Computed values

| formula | system | theory | remark | backward pull on the N atom 93.74 fs into the trajectory [eV/Å] |
|---|---|---|---|---|
| initially bare Cu(111), then modified (added N: 13.7 per nm²) | recoil ejection of N from the surface, kick along the outward normal to the N atom, which has 4 N-Cu bonds to the surface and is outermost, 0.66 nm² cell at 0 K, one trajectory after a recoil of 6.271 eV | r2SCAN molecular dynamics | may be off, as the trajectory didn't conserve energy well | 0.01 |